Relaxed structures from a DFT study of these cases:
- a C dangling bond (backed by three Si) with added Cl near the interface of Al2O3 on 4H-SiC(0001)
- a C dangling bond (backed by three Si) near the interface of Al2O3 on 4H-SiC(0001)

They can include metastable forms and reference structures, such as a clean host or a free molecule. Learned potentials proposed many of the starting structures, and made any amorphous part.

A periodic cell (Al50C75ClH3O81Si75), relaxed in HSE06:
285
Lattice="11.0974 0 0 -0.4268 11.0892 0 0.2194 0.2714 24.2736" pbc="T T T"
C 8.161 0.8 0.115
C 4.297 4.416 0.146
C 10.322 3.08 0.234
C 7.32 3.738 0.225
C 0.422 8.19 0.203
C 5.581 9.622 0.224
C 0.065 0.096 0.28
C 2.246 2.299 0.272
C 6.487 6.673 0.266
C 3.425 7.494 0.291
C 8.672 8.923 0.272
C 2.569 10.423 0.337
C 5.192 1.491 0.449
C 1.284 5.223 0.372
C 9.456 5.975 0.443
Si 8.599 2.519 0.804
Si 4.743 6.179 0.772
Si 6.891 8.402 0.829
Si 8.988 10.685 0.843
Si 6.518 0.227 0.872
Si 0.454 1.857 0.889
Si 5.622 3.292 0.862
Si 2.647 4.037 0.941
Si 7.726 5.449 0.918
Si 1.696 7 0.878
Si 3.919 9.179 0.935
Si 0.857 9.858 0.921
Si 3.474 1.035 1.012
Si 9.903 7.697 0.998
Si 10.704 4.74 1.072
C 8.598 2.518 2.736
C 4.732 6.216 2.713
C 6.906 8.439 2.742
C 9.026 10.674 2.75
C 6.474 0.289 2.766
C 3.458 1.049 2.845
C 0.499 1.803 2.773
C 5.6 3.262 2.762
C 2.616 4.01 2.809
C 7.728 5.466 2.804
C 1.743 6.963 2.783
C 3.884 9.196 2.801
C 0.891 9.916 2.798
C 10.713 4.738 2.898
C 9.873 7.703 2.854
Si 1.745 0.548 3.434
Si 9.867 1.304 3.399
Si 6.894 2.027 3.384
Si 3.905 2.788 3.436
Si 8.992 4.232 3.446
Si 6.014 4.994 3.401
Si 3.042 5.748 3.408
Si 8.155 7.198 3.424
Si 5.183 7.94 3.376
Si 2.178 8.682 3.427
Si 10.284 9.435 3.435
Si 7.324 10.156 3.402
Si 4.34 10.901 3.432
Si 0.915 3.513 3.459
Si 0.054 6.477 3.472
C 1.753 0.552 5.314
C 9.87 1.302 5.297
C 6.881 2.032 5.286
C 3.898 2.778 5.317
C 0.913 3.508 5.333
C 9.004 4.244 5.328
C 6.017 4.996 5.296
C 3.04 5.737 5.304
C 0.054 6.472 5.344
C 8.156 7.207 5.313
C 5.175 7.946 5.281
C 2.184 8.685 5.315
C 10.291 9.436 5.316
C 7.314 10.161 5.293
C 4.324 10.906 5.311
Si 6.46 0.305 5.923
Si 3.466 1.048 5.931
Si 0.478 1.784 5.942
Si 8.579 2.523 5.937
Si 5.61 3.272 5.928
Si 2.619 4.013 5.944
Si 7.726 5.484 5.937
Si 4.746 6.228 5.931
Si 9.863 7.708 5.941
Si 6.877 8.44 5.931
Si 3.897 9.176 5.932
Si 0.904 9.914 5.941
Si 9.013 10.665 5.931
Si 10.719 4.742 5.951
Si 1.762 6.961 5.953
C 6.449 0.303 7.802
C 3.466 1.05 7.808
C 0.481 1.782 7.82
C 8.573 2.525 7.823
C 5.612 3.277 7.811
C 2.617 4.01 7.826
C 10.719 4.742 7.83
C 7.735 5.492 7.816
C 4.747 6.23 7.819
C 1.762 6.955 7.835
C 9.866 7.711 7.814
C 6.872 8.444 7.814
C 3.893 9.181 7.821
C 0.91 9.909 7.819
C 9.01 10.666 7.81
Si 8.144 0.795 8.444
Si 5.179 1.548 8.425
Si 2.193 2.283 8.446
Si 10.286 3.009 8.441
Si 4.329 4.503 8.448
Si 8.579 8.938 8.446
Si 10.727 11.138 8.44
Si 7.312 3.784 8.47
Si 1.329 5.231 8.47
Si 9.439 5.992 8.456
Si 6.458 6.718 8.462
Si 3.467 7.458 8.464
Si 0.475 8.183 8.46
Si 5.598 9.673 8.467
Si 2.612 10.417 8.452
C 8.125 0.788 10.332
C 5.177 1.561 10.289
C 2.198 2.287 10.347
C 10.275 2.995 10.315
C 4.327 4.498 10.339
C 9.454 6.009 10.325
C 6.461 6.718 10.341
C 8.575 8.945 10.319
C 2.61 10.429 10.346
C 10.733 11.124 10.319
C 7.321 3.805 10.389
C 1.322 5.213 10.375
C 3.457 7.458 10.36
C 0.484 8.171 10.351
C 5.588 9.674 10.372
Si 3.487 1.068 10.939
Si 0.477 1.77 10.898
Si 8.564 2.508 10.896
Si 5.615 3.271 10.937
Si 2.622 4.009 10.945
Si 4.762 6.231 10.949
Si 9.005 10.661 10.911
Si 6.41 0.317 10.976
Si 10.678 4.732 10.957
Si 7.778 5.56 11.046
Si 1.755 6.93 10.974
Si 9.857 7.732 10.968
Si 6.873 8.437 10.998
Si 3.881 9.185 10.967
Si 0.913 9.889 10.956
H 0.501 1.731 12.373
H 4.732 6.2 12.439
O 10.537 4.656 12.538
O 9.096 10.733 12.541
O 6.206 0.426 12.612
O 3.616 1.15 12.603
O 8.468 2.413 12.552
O 5.588 3.171 12.606
O 2.761 4.012 12.618
O 1.845 6.883 12.635
O 9.751 7.909 12.618
O 6.907 8.322 12.594
O 3.769 9.298 12.613
O 0.911 9.695 12.597
O 7.964 5.758 12.666
Al 4.268 10.886 13.514
Al 3.962 2.853 13.558
Al 8.098 7.452 13.556
Al 6.907 2.277 13.684
Al 9.373 4.056 13.705
Al 2.041 8.507 13.676
Al 10.171 9.431 13.706
Al 9.582 1.03 13.757
Al 2.558 5.423 13.923
O 10.347 2.597 14.172
O 10.494 11.112 14.421
O 7.74 3.719 14.544
O 7.973 0.992 14.581
O 5.054 1.818 14.597
O 8.697 8.905 14.622
O 2.746 10.157 14.608
O 3.894 4.349 14.716
O 2.905 7.088 14.722
O 2.058 1.68 14.82
O 0.503 8.792 14.776
O 1.252 4.567 14.932
Al 1.115 11.044 14.852
Al 0.746 2.803 15.059
O 9.73 5.188 15.112
O 5.209 10.368 15.098
O 7.617 6.828 15.234
Al 7.852 5.121 15.674
Al 6.688 11.158 15.762
Al 0.138 5.512 15.953
Al 3.876 9.592 16.056
Al 8.145 8.365 16.233
Al 4.738 1.417 16.275
Al 4.411 4.396 16.395
O 6.203 4.395 16.542
Al 2.846 7.167 16.484
O 0.986 6.904 16.596
Al 0.399 8.64 16.613
O 0.645 10.686 16.622
O 11.092 2.398 16.664
O 6.418 1.413 16.802
O 2.332 8.895 16.85
O 4.529 7.984 16.861
O 7.355 10.004 16.911
O 3.561 11.102 17.025
O 9.715 8.506 17.109
O 4.038 2.795 17.163
O 3.219 5.525 17.249
O 8.676 4.905 17.347
Al 7.018 3.016 17.451
Al 0.318 0.936 17.572
O 0.269 4.756 17.604
Al 10.035 3.539 17.693
O 7.241 7.419 17.738
O 8.633 2.428 17.834
Al 2.014 10.486 17.817
Al 5.586 7.755 18.277
O 1.93 1.12 18.37
Al 1.819 5.192 18.391
Al 8.39 6.266 18.444
O 0.542 8.972 18.627
O 9.805 11.294 18.646
Al 3.308 2.191 18.664
Al 7.089 10.301 18.681
Al 9.861 8.869 18.917
O 5.515 9.49 18.948
O 6.387 3.461 19.034
O 2.295 3.583 19.206
Al 9.152 1.477 19.334
O 10.517 2.764 19.292
O 9.683 7.079 19.344
O 2.683 10.008 19.341
O 7.388 0.825 19.498
O 4.62 1.263 19.6
O 5.29 6.426 19.581
O 8.206 9.316 19.584
O 1.66 6.435 19.669
Al 4.277 10.516 19.741
Al 1.764 8.425 19.823
O 7.916 5.453 19.912
Al 0.931 2.874 20.122
Al 6.208 4.907 20.126
Al 6.098 2.2 20.232
O 3.329 8.131 20.623
Al 9.342 6.26 20.927
O 1.312 1.319 20.985
O 4.999 3.591 21
O 10.172 9.585 20.99
Al 4.416 6.949 21.104
O 9.551 1.091 21.173
O 0.692 4.18 21.247
Al 10.588 11.267 21.322
Al 1.493 5.834 21.423
Al 8.457 9.213 21.399
O 1.327 9.107 21.514
O 4.426 10.267 21.482
O 7.415 2.496 21.602
O 3.348 5.613 21.694
O 10.986 6.844 21.69
O 8.298 7.456 21.743
O 5.729 7.94 21.883
O 6.482 5.281 21.973
O 7.215 10.393 21.954
O 9.269 4.755 22.058
Al 2.982 9.293 22.057
Al 8.191 1 22.335
Al 7.678 4.037 22.517
Al 4.133 4.187 22.452
Al -0.059 8.497 22.487
Al 5.707 9.643 22.519
Al 2.072 1.154 22.587
Al 6.898 6.876 22.613
Al 10.835 4.264 22.759
Cl 5.258 1.507 22.953
O 2.688 2.751 23.043
O 0.456 0.516 23.084
O 2.573 10.814 23.133
O 1.174 5.314 23.249
O 3.537 8.06 23.163
O 9.347 9.227 23.15
H 9.723 6.294 23.629

A periodic cell (Al50C75ClH3O81Si75, charge -1, net moment 1 μB), relaxed in HSE06:
285
Lattice="11.0974 0 0 -0.4268 11.0892 0 0.2194 0.2714 24.2736" pbc="T T T"
C 8.13 0.775 0.151
C 10.312 3.112 0.217
C 7.268 3.718 0.203
C 4.162 4.474 0.181
C 6.441 6.643 0.202
C 0.412 8.199 0.2
C 11.066 0.111 0.329
C 3.398 7.546 0.326
C 8.632 8.891 0.305
C 5.558 9.597 0.25
C 5.113 1.486 0.366
C 2.179 2.33 0.357
C 1.29 5.232 0.488
C 9.423 5.971 0.455
C 2.579 10.399 0.535
Si 6.466 0.228 0.839
Si 8.575 2.51 0.792
Si 5.535 3.292 0.796
Si 4.691 6.203 0.776
Si 6.856 8.378 0.836
Si 0.418 1.851 0.896
Si 7.683 5.432 0.897
Si 1.685 7.025 0.912
Si 0.823 9.908 0.872
Si 8.946 10.669 0.921
Si 3.41 1.041 1.003
Si 9.874 7.692 1.015
Si 3.91 9.192 1.01
Si 2.601 4.027 1.114
Si 10.668 4.734 1.084
C 8.569 2.518 2.736
C 5.552 3.263 2.734
C 4.698 6.226 2.729
C 6.424 0.294 2.758
C 0.452 1.806 2.802
C 7.691 5.461 2.796
C 1.719 6.978 2.814
C 6.868 8.419 2.76
C 0.853 9.924 2.796
C 8.962 10.652 2.812
C 3.427 1.063 2.863
C 2.585 4.009 2.929
C 10.687 4.742 2.916
C 9.852 7.698 2.871
C 3.874 9.194 2.874
Si 1.71 0.555 3.442
Si 9.828 1.296 3.416
Si 6.854 2.03 3.369
Si 8.959 4.231 3.448
Si 5.977 4.989 3.396
Si 8.125 7.191 3.432
Si 5.157 7.934 3.416
Si 2.148 8.703 3.448
Si 7.266 10.149 3.42
Si 3.883 2.778 3.475
Si 0.867 3.503 3.503
Si 3.016 5.763 3.452
Si 0.03 6.479 3.493
Si 10.252 9.436 3.451
Si 4.303 10.913 3.455
C 1.724 0.555 5.332
C 9.834 1.302 5.318
C 6.848 2.033 5.288
C 8.974 4.245 5.337
C 5.987 4.992 5.303
C 3.015 5.746 5.342
C 8.128 7.205 5.328
C 5.15 7.939 5.32
C 2.154 8.692 5.34
C 10.263 9.436 5.337
C 7.269 10.158 5.317
C 4.294 10.912 5.338
C 3.876 2.776 5.353
C 0.878 3.508 5.372
C 0.03 6.473 5.366
Si 6.427 0.309 5.944
Si 8.545 2.524 5.948
Si 5.585 3.271 5.948
Si 7.695 5.482 5.949
Si 8.977 10.664 5.945
Si 3.436 1.048 5.957
Si 0.445 1.781 5.962
Si 2.592 4.013 5.968
Si 10.687 4.745 5.97
Si 4.723 6.224 5.962
Si 1.736 6.969 5.977
Si 9.835 7.709 5.957
Si 6.849 8.438 5.958
Si 3.871 9.179 5.953
Si 0.874 9.919 5.96
C 6.424 0.307 7.829
C 3.438 1.05 7.835
C 0.455 1.781 7.839
C 8.543 2.528 7.838
C 5.587 3.277 7.834
C 10.693 4.746 7.846
C 7.707 5.491 7.833
C 9.84 7.713 7.831
C 6.849 8.444 7.845
C 3.871 9.182 7.845
C 0.884 9.911 7.838
C 8.983 10.667 7.828
C 2.594 4.01 7.851
C 4.726 6.225 7.851
C 1.74 6.958 7.857
Si 10.26 3.011 8.448
Si 8.12 0.797 8.467
Si 5.153 1.55 8.453
Si 2.166 2.283 8.469
Si 7.28 3.784 8.494
Si 4.306 4.498 8.483
Si 1.307 5.232 8.487
Si 9.413 5.993 8.468
Si 6.437 6.717 8.49
Si 3.447 7.46 8.488
Si 0.452 8.185 8.475
Si 8.557 8.943 8.47
Si 5.575 9.676 8.498
Si 2.588 10.415 8.473
Si 10.7 11.139 8.459
C 5.152 1.56 10.317
C 10.254 3 10.315
C 9.433 6.01 10.335
C 8.561 8.953 10.344
C 10.713 11.126 10.338
C 8.108 0.793 10.36
C 2.173 2.288 10.37
C 7.287 3.804 10.411
C 4.307 4.493 10.38
C 1.307 5.215 10.387
C 6.445 6.717 10.373
C 3.443 7.46 10.381
C 0.467 8.172 10.36
C 5.571 9.678 10.411
C 2.59 10.423 10.364
Si 0.45 1.775 10.91
Si 8.546 2.521 10.9
Si 8.991 10.669 10.949
Si 6.391 0.327 11.007
Si 3.462 1.061 10.954
Si 5.582 3.26 11.011
Si 2.6 4.007 10.981
Si 10.665 4.734 10.957
Si 4.742 6.229 10.977
Si 1.738 6.931 10.987
Si 9.846 7.732 10.978
Si 6.865 8.438 11.027
Si 3.86 9.187 11.006
Si 0.894 9.888 10.969
Si 7.763 5.553 11.062
H 0.451 1.75 12.387
O 10.537 4.642 12.535
H 4.712 6.205 12.469
O 6.207 0.466 12.644
O 3.568 1.118 12.61
O 8.47 2.466 12.555
O 1.836 6.89 12.641
O 9.77 7.901 12.624
O 6.932 8.314 12.619
O 0.898 9.69 12.613
O 9.114 10.757 12.578
O 5.557 3.126 12.67
O 2.714 4.009 12.651
O 7.985 5.725 12.685
O 3.737 9.298 12.651
Al 8.134 7.462 13.581
Al 4.285 10.972 13.608
Al 6.928 2.297 13.655
Al 3.712 2.723 13.721
Al 9.298 4.117 13.668
Al 2.105 8.526 13.667
Al 10.263 9.422 13.728
Al 9.621 1.046 13.799
Al 2.575 5.439 13.928
O 10.3 2.655 14.22
O 10.589 11.147 14.418
O 7.687 3.744 14.548
O 7.989 1.02 14.578
O 8.79 8.883 14.636
O 2.784 10.237 14.63
O 4.866 1.683 14.691
O 2.096 1.871 14.674
O 2.972 7.106 14.68
O 3.821 4.286 14.785
O 0.564 8.721 14.79
Al 1.218 11.185 14.836
O 1.196 4.673 14.891
Al 0.722 2.926 15.038
O 9.643 5.324 15.013
O 5.3 10.342 15.087
O 7.545 6.878 15.233
Al 7.758 5.162 15.652
Al 0.049 5.651 15.831
Al 6.722 11.193 15.785
Al 3.98 9.613 16.062
Al 8.174 8.373 16.239
Al 4.751 1.458 16.448
Al 3.012 7.199 16.437
Al 4.38 4.381 16.457
O 6.162 4.389 16.59
O 1.115 6.867 16.627
Al 0.535 8.639 16.613
O 0.852 10.811 16.58
O 0.123 2.482 16.672
O 4.669 8.013 16.74
O 6.458 1.462 16.805
O 2.441 8.893 16.857
O 7.478 10.022 16.869
O 9.812 8.413 17.089
O 3.685 11.061 17.086
O 3.265 5.583 17.2
O 8.556 4.91 17.283
O 4.082 2.83 17.36
Al 7.07 3.055 17.465
O 0.016 4.923 17.459
Al 0.518 1.029 17.558
Al 9.993 3.564 17.645
O 8.671 2.408 17.748
O 7.312 7.495 17.787
Al 2.134 10.556 17.88
Al 1.636 5.393 18.098
Al 5.501 7.743 18.315
O 2.078 1.169 18.448
Al 8.561 6.351 18.357
O 10.413 0.223 18.495
O 0.682 9.029 18.533
Al 7.298 10.168 18.647
Al 3.224 2.472 18.932
O 1.981 3.802 18.855
Al 10.043 8.838 18.881
O 5.723 9.458 18.98
O 6.454 3.329 19.201
Al 9.389 1.393 19.313
O 10.426 2.913 19.296
O 7.709 0.7 19.366
O 1.557 6.542 19.445
O 9.83 7.103 19.371
O 3.821 7.806 19.428
O 2.745 10.02 19.43
O 5.586 6.185 19.452
Al 2.074 8.321 19.512
O 8.491 9.348 19.625
O 5.056 0.997 19.697
O 8.259 5.348 19.783
Al 4.411 10.362 19.786
Al 6.622 4.901 19.975
Al 6.535 1.789 20.087
Al 0.854 3.185 20.076
O 3.37 2.702 20.696
Al 4.466 6.834 20.706
Al 9.387 6.213 20.923
O 9.634 0.821 21.102
O 0.986 1.737 21.054
O 0.747 4.503 21.203
Al 1.441 6.244 21.204
O 10.48 9.528 21.202
O 1.778 8.221 21.369
Al 8.588 9.181 21.439
O 3.28 5.761 21.5
O 4.326 10.001 21.519
O 7.477 2.28 21.62
O 8.215 7.373 21.631
Al -0.228 11.308 21.58
Al 2.595 1.598 21.795
O 6.549 5.024 21.778
O 5.592 7.708 21.798
O 10.882 6.755 21.86
O 7.186 10.226 21.978
O 9.288 4.669 22.068
O 1.788 10.964 22.098
Al 2.755 9.492 22.202
Al 8.379 0.798 22.372
Al 7.735 3.863 22.501
Al 6.832 6.699 22.503
Al -0.066 8.42 22.544
Al 5.614 9.413 22.561
Al 10.927 4.357 22.731
Al 3.207 4.52 22.772
Cl 5.086 1.526 22.856
O 10.923 0.456 23.245
O 2.543 2.81 23.168
O 9.283 9.016 23.196
O 1.495 5.237 23.312
O 3.61 8.351 23.267
H 9.681 6.287 23.641

A periodic cell (Al50C75ClH3O81Si75, charge -2), relaxed in HSE06:
285
Lattice="11.0974 0 0 -0.4268 11.0892 0 0.2194 0.2714 24.2736" pbc="T T T"
C 8.115 0.768 0.129
C 4.234 4.353 0.069
C 10.285 3.029 0.242
C 7.27 3.698 0.238
C 0.383 8.145 0.208
C 5.544 9.593 0.231
C 0.009 0.05 0.339
C 2.118 2.121 0.304
C 1.25 5.152 0.341
C 6.447 6.635 0.265
C 3.392 7.459 0.273
C 8.624 8.888 0.296
C 2.525 10.377 0.339
C 5.105 1.462 0.458
C 9.415 5.936 0.451
Si 4.686 6.108 0.726
Si 8.563 2.487 0.808
Si 5.55 3.26 0.843
Si 2.583 3.874 0.818
Si 1.664 6.939 0.85
Si 6.845 8.365 0.833
Si 6.453 0.209 0.856
Si 7.682 5.409 0.917
Si 3.871 9.145 0.925
Si 0.818 9.821 0.927
Si 8.943 10.651 0.867
Si 3.365 0.996 1.034
Si 0.43 1.792 0.951
Si 9.864 7.658 0.998
Si 10.669 4.687 1.056
C 8.554 2.484 2.749
C 4.691 6.172 2.695
C 6.427 0.261 2.765
C 0.426 1.76 2.837
C 5.553 3.234 2.762
C 2.571 3.952 2.758
C 7.69 5.432 2.81
C 1.709 6.919 2.769
C 6.863 8.403 2.75
C 3.848 9.157 2.803
C 0.855 9.874 2.815
C 8.977 10.638 2.777
C 3.423 0.998 2.877
C 10.678 4.701 2.894
C 9.836 7.668 2.86
Si 1.703 0.514 3.448
Si 9.817 1.27 3.425
Si 6.846 2 3.379
Si 3.856 2.749 3.423
Si 8.958 4.198 3.443
Si 5.971 4.958 3.393
Si 3.001 5.684 3.37
Si 8.118 7.164 3.423
Si 5.139 7.895 3.364
Si 2.143 8.64 3.419
Si 10.247 9.402 3.438
Si 7.276 10.125 3.403
Si 4.298 10.864 3.436
Si 0.883 3.472 3.452
Si 0.022 6.438 3.46
C 1.721 0.52 5.332
C 9.828 1.273 5.324
C 6.845 2.005 5.292
C 3.866 2.75 5.32
C 0.885 3.484 5.339
C 8.975 4.217 5.334
C 5.987 4.968 5.299
C 3.01 5.7 5.29
C 0.026 6.445 5.341
C 8.125 7.179 5.319
C 5.143 7.91 5.282
C 2.156 8.651 5.316
C 10.259 9.409 5.325
C 7.277 10.133 5.302
C 4.296 10.872 5.323
Si 6.428 0.278 5.928
Si 3.438 1.021 5.931
Si 0.447 1.759 5.942
Si 8.543 2.499 5.944
Si 5.576 3.246 5.929
Si 2.591 3.984 5.943
Si 10.693 4.716 5.947
Si 7.696 5.457 5.938
Si 4.714 6.194 5.928
Si 1.738 6.927 5.943
Si 9.835 7.68 5.939
Si 6.844 8.411 5.931
Si 3.869 9.144 5.93
Si 0.876 9.883 5.941
Si 8.978 10.637 5.937
C 6.428 0.284 7.813
C 3.446 1.03 7.815
C 0.46 1.764 7.824
C 8.548 2.509 7.834
C 5.59 3.258 7.82
C 2.598 3.99 7.834
C 10.699 4.726 7.832
C 7.712 5.472 7.824
C 4.724 6.205 7.828
C 1.744 6.931 7.833
C 9.845 7.691 7.816
C 6.849 8.423 7.822
C 3.872 9.156 7.824
C 0.89 9.885 7.821
C 8.988 10.644 7.817
Si 5.16 1.532 8.435
Si 10.267 2.995 8.438
Si 10.708 11.119 8.436
Si 8.125 0.776 8.451
Si 2.174 2.264 8.451
Si 7.288 3.767 8.483
Si 4.309 4.479 8.467
Si 1.313 5.211 8.473
Si 9.42 5.974 8.457
Si 6.436 6.698 8.47
Si 3.448 7.437 8.47
Si 0.459 8.159 8.457
Si 8.561 8.92 8.45
Si 5.575 9.653 8.473
Si 2.596 10.395 8.451
C 8.117 0.779 10.34
C 5.166 1.55 10.299
C 10.269 2.993 10.31
C 9.445 6.004 10.328
C 0.477 8.157 10.348
C 8.567 8.939 10.325
C 2.602 10.413 10.345
C 10.725 11.113 10.313
C 2.184 2.273 10.354
C 7.309 3.799 10.404
C 4.316 4.477 10.369
C 1.317 5.203 10.379
C 6.449 6.708 10.355
C 3.447 7.445 10.369
C 5.571 9.662 10.38
Si 3.478 1.052 10.939
Si 0.462 1.76 10.891
Si 8.562 2.506 10.892
Si 0.907 9.878 10.944
Si 9.002 10.657 10.92
Si 6.399 0.306 10.983
Si 5.607 3.251 10.993
Si 2.608 3.991 10.974
Si 10.675 4.73 10.953
Si 4.748 6.215 10.963
Si 1.747 6.92 10.987
Si 9.855 7.729 10.973
Si 6.865 8.434 11
Si 3.866 9.174 10.991
Si 7.774 5.559 11.062
H 0.458 1.729 12.369
O 8.519 2.418 12.544
O 10.558 4.68 12.537
H 4.72 6.196 12.454
O 9.144 10.762 12.547
O 6.215 0.409 12.611
O 3.594 1.12 12.593
O 5.626 3.139 12.643
O 2.698 3.989 12.646
O 1.849 6.888 12.648
O 9.78 7.936 12.62
O 6.922 8.355 12.595
O 3.738 9.288 12.639
O 0.911 9.69 12.585
O 7.988 5.796 12.674
Al 8.143 7.533 13.553
Al 4.314 10.972 13.589
Al 9.639 1.105 13.73
Al 6.969 2.349 13.658
Al 3.683 2.698 13.731
Al 2.121 8.565 13.672
Al 10.256 9.505 13.704
Al 9.416 4.164 13.752
Al 2.559 5.445 13.935
O 10.357 2.683 14.229
O 10.587 11.217 14.392
O 8.027 1.044 14.537
O 7.778 3.788 14.532
O 4.964 1.712 14.624
O 8.775 8.978 14.614
O 2.832 10.255 14.637
O 2.149 1.824 14.677
O 3.828 4.314 14.747
O 2.948 7.122 14.717
O 0.596 8.935 14.814
Al 1.182 11.103 14.907
O 1.231 4.636 14.956
Al 0.783 2.869 15.06
O 9.73 5.333 15.12
O 5.343 10.355 15.091
O 7.606 6.943 15.202
Al 7.776 5.235 15.626
Al 6.783 11.225 15.754
Al 0.135 5.598 15.984
Al 4.006 9.625 16.064
Al 8.198 8.446 16.23
Al 4.924 1.505 16.371
Al 4.423 4.447 16.398
O 6.19 4.508 16.46
Al 2.885 7.223 16.484
O 1.022 6.98 16.578
O 6.637 1.591 16.742
O 0.205 2.388 16.679
Al 0.473 8.727 16.674
O 0.782 10.835 16.682
O 2.421 8.967 16.846
O 4.593 8.006 16.855
O 7.422 10.07 16.914
O 3.775 11.132 17.041
O 9.77 8.573 17.089
O 4.145 2.854 17.201
O 3.232 5.58 17.247
O 8.499 4.9 17.29
Al 7.313 3.277 17.428
O 0.277 4.839 17.647
O 7.293 7.489 17.72
Al 0.5 1.049 17.837
Al 10.371 3.412 17.828
Al 2.202 10.597 17.794
O 8.865 2.535 18.023
Al 5.637 7.791 18.286
O 2.188 1.179 18.422
Al 1.876 5.227 18.439
Al 8.417 6.299 18.412
O 0.588 8.966 18.619
O 9.883 11.165 18.624
Al 7.146 10.323 18.688
Al 3.494 2.309 18.761
Al 9.905 8.971 18.907
O 6.535 3.51 18.965
O 5.571 9.523 18.958
O 10.995 2.457 19.237
O 2.416 3.674 19.208
O 9.7 7.124 19.314
O 2.733 10.047 19.337
Al 9.322 1.385 19.389
O 7.518 0.845 19.47
O 4.788 1.27 19.582
O 5.344 6.465 19.562
O 8.242 9.338 19.608
O 1.677 6.497 19.668
Al 1.818 8.457 19.817
Al 4.327 10.525 19.785
O 7.974 5.48 19.882
Al 6.256 2.223 20.141
Al 6.267 4.935 20.093
Al 1.329 2.845 20.431
O 3.413 8.212 20.584
O 5.118 3.659 20.828
Al 9.349 6.274 20.908
O 1.328 1.148 21.078
O 0.519 4.267 21.122
Al 4.425 6.975 21.085
O 10.196 9.588 21.064
O 9.596 1.074 21.21
Al 1.448 5.848 21.405
Al 8.47 9.217 21.417
O 1.356 9.015 21.52
O 4.446 10.314 21.527
Al 10.641 11.247 21.503
O 7.426 2.468 21.618
O 3.329 5.666 21.624
O 10.954 6.841 21.7
O 8.301 7.463 21.737
O 2.704 2.918 21.81
O 6.521 5.298 21.942
O 5.742 7.943 21.89
O 7.211 10.396 21.958
O 9.216 4.76 22.081
Al 2.975 9.361 22.081
Al 4.009 4.088 22.189
Al 8.209 0.987 22.348
Al 7.638 4.027 22.532
Al -0.064 8.481 22.486
Al 5.708 9.631 22.532
Al 6.907 6.87 22.61
Al 2.162 1.453 22.735
Al 10.789 4.232 22.725
Cl 5.127 1.689 22.954
O 0.446 0.536 23.195
O 1.143 5.252 23.209
O 3.531 8.081 23.154
O 9.312 9.222 23.183
O 2.543 10.851 23.154
H 9.682 6.26 23.637
